crystal	system	method	remark	transition-state energy above the adsorbed reactants [eV]	energy of the transition state with respect to the infinitely separated reactants [eV]	back-reaction barrier from the surface-bound products [eV]	overall kinetic barrier (largest E_later − E_earlier over all pairs of states, counting desorption) [eV]
α-cristobalite SiO2(101) surface with 4.9 single silanol groups/nm²	reaction O-SiH2(NMe2)* + NH3 → O-SiH2(NH2)* + HNMe2 (co-reactant's ligand exchange; following O-H* + SiH2(NMe2)2 → O-SiH2(NMe2)* + HNMe2; the grafted Si is bonded to one O of the surface), cell area 1.63 nm²	HSE06-D3(BJ)//r2SCAN+rVV10	r2SCAN+rVV10 missed its lab check on barriers; a higher saddle may lie on the way	0.76	0.11	0.49	0.76